Formula & Case & Theory & Remark & Vertical level above valence band of β-Ga2O3 (charge +1 to +2) [eV] & Relaxation energy after the vertical transition from charge +1 to +2 [eV] & Total mass-weighted displacement, +2/+1 [amu^½ Å] \\
\hline
oxygen vacancy near the a-SiO2/β-Ga2O3(-201) interface & 3.1 Å into the amorphous SiO2 from interface 2, at a site bonded to 2 Si & HSE & one site in one model; one charge is only metastable; includes a wider rearrangement of the stack; its rebonding leaves an atom further out short of a bond; not converged with the cell's size; this method missed its lab check; includes rebonding & 1.19 & 3.29 & 21.1 \\